Simulation summary

Sn2P2S6 (space group Pc, monoclinic), on the r2SCAN structure; HSE (remark: it relaxed far from the starting structure); computed Eg^dir 2.90 eV